Within r2SCAN on HSE06 geometries, Sb_N in AlN (charge +1, spin 1/2, about C3v symmetry, nucleus: N with 4 Al at 1.87 to 1.90 Å, 3.07 Å from the atom with the most spin, mean of 3 alike) (remark: in a test radical the isotropic part was over 25% off the all-electron value) is found to have an isotropic ¹⁴N hyperfine coupling a of 15.0 MHz and an axial ¹⁴N hyperfine coupling b (A∥ = a + 2b) of 4.15 MHz.